First-principles data

ωB97M-V//ωB97X-D3(BJ) run on WOF4(g) + HN(CH3)2(g) → WO(N(CH3)2)F3(g) + HF(g) finished: Eckart tunneling factor at the highest transition state (100 °C) = 1, Eckart tunneling factor at the highest transition state (200 °C) = 1, Eckart tunneling factor at the highest transition state (300 °C) = 1, Eckart tunneling factor at the highest transition state (400 °C) = 1
r2SCAN+rVV10 run on a shorted capacitor of wurtzite AlN (0001) between Ru(0001) electrodes, 16 cation planes thick, hcp Ru strained to fit the film, abrupt single-domain model (remark: not checked against measurements) finished: out-of-plane zero-field polarization of the structure in the film's middle (counted from the layered hexagonal structure) = 135.3 μC/cm², out-of-plane strain in the film's middle (relative to the bulk at the same in-plane lattice) = 0.0 %, mean out-of-plane polar cation-anion offset in the bulk = 0.59 Å